Calculated properties

formula, symmetry, method, remark, calculated band gap [eV]
lanthanum orthotantalate (LaTaO₄), No. 61, HSE, -, 4.14
Mg2Hg3S5, I-4m2, PBEsol+D3(BJ), doubtful: it relaxed to a cell whose proportions differ from the given one's by over 8%, 0.97